Calculated properties

Crystal  Case  Functional  Remark  Result
2L α-In2Se3 (tetrahedral sides outward, AbBcA/BaCcB → AbBcA/CbAaC sliding)  biaxial strain of -2%, stacking sequence read from the bottom up, capital letters denote anions  optB86b-vdW  not checked against measurements; a layer's own planes slip at some shifts, so it may keep its form only by symmetry; sensitive to the choice of valence shells; a change to the β form may be easier than sliding  potential energy barrier for sliding one layer over the other 20.89 meV per unit cell; barrier height per unit area along the sliding path 1.533 meV Å⁻²
parallel bilayer of MoSe2 on WSe2 sliding from AbA BcB to AbA CaC stacking  stacking order: bottom → top, anions: uppercase, in-plane lattices: strained to match  r²SCAN+rVV10  not checked against measurements  sliding barrier (out of AbA BcB stacking) 15.25 meV per unit cell; sliding barrier per area (out of AbA BcB stacking) 1.614 meV/Å²; E_barrier for sliding from AbA CaC 14.20 meV per unit cell; peak interlayer shear stress (out of AbA BcB stacking) 426 MPa